{"formula": "Al3InSc12", "sg": "P4/mmm", "xc": "r²SCAN", "electronic density of states near the Fermi level (within about 0.4 eV) [states/eV per atom]": 1.312}